First-principles data

At the r2SCAN level, a Ga atom (bonded to 5 O; 3.06 Å from the defect) at an O vacancy holding one H (charge +1; as H on metal; the missing O was bonded to 1 In and 2 Ga; nearest metals Ga at 2.0 Å, In at 2.1 Å, Ga at 3.0 Å, Ga at 3.1 Å and Ga at 3.6 Å) in a-In-Ga-O (cation ratio In:Ga = 1:5) (remark: not checked against measurements; a learned potential made the glass; without the cell's charged background, about 0.2 eV higher per unit of positive charge; with the core hole its sign may differ) shows an initial-state Ga 1s binding-energy shift (relative to its element's mean in the defect-free film) of 0.08 eV and an initial-state Ga 1s binding-energy shift (relative to the same atom without the defect) of -0.01 eV.